First-principles data

non-crystalline In–Ga–Zn oxide with [In]:[Ga]:[Zn] = 2:1:2, O atom (bonded to 1 In, 1 Ga and 2 Zn; 3.17 Å from the defect) at an O vacancy with one H 2.3 Å away (charge -1; as H on metal; the missing O was bonded to 2 In and 1 Zn; the metals nearest to the vacant site are In at 1.6 Å, In at 1.8 Å, Zn at 2.3 Å, Zn at 2.8 Å and Zn at 3.3 Å) | r2SCAN (remark: such values missed their lab check; a learned potential made the glass; metals trap two of the electrons, and in HSE06 such forms are almost never as stable as charge +1) | ¹⁷O NMR quadrupolar coupling parameter C_Q 1.57 MHz | asymmetry ηQ of the quadrupole coupling tensor 0.54
amorphous In-Zn oxide (In:Zn = 2:1), O atom (bonded to 2 In and 2 Zn at 2.00 to 2.25 Å), defect-free, quenched sample 5 | HSE06 on r²SCAN geometries (remark: such values missed their lab check; a learned potential made the glass) | ¹⁷O NMR quadrupolar coupling parameter C_Q 1.91 MHz